{"formula": "W2Mo2SSe7", "sg": "Cm, #8", "case": "(100) in-plane biaxial strain of -1.5%", "xc": "r²SCAN+rVV10", "theoretical smallest direct gap [eV]": 1.278}
{"formula": "Zn2SSe", "sg": "R3m", "xc": "GW (G₀W₀@PBE)", "theoretical smallest direct gap [eV]": 2.667}
{"formula": "In2GaAlSb4", "sg": "Pmm2, #25", "xc": "PBE0@PBE", "theoretical smallest direct gap [eV]": 1.537}
{"formula": "GeSb2Se2Te2", "case": "sheet", "xc": "HSEsol", "theoretical smallest direct gap [eV]": 0.827}